Computed values

An O atom (bonded to 1 In, 2 Ga and 1 Zn; to 1 In and 2 Ga without the defect; 3.48 Å from the defect) at an O vacancy holding two H (charge +2; as one H on metal and a hydroxyl; the missing O was bonded to 1 In and 2 Ga; nearest metals Ga at 1.9 Å, Ga at 2.1 Å, In at 2.3 Å, Zn at 2.9 Å and Zn at 3.1 Å) in amorphous InGaZnO4 was studied in HSE06 on r2SCAN geometries (remark: such values missed their lab check; a learned potential made the glass; includes a lasting rearrangement of the glass), where its ¹⁷O quadrupolar coupling constant C_Q equals 4.34 MHz.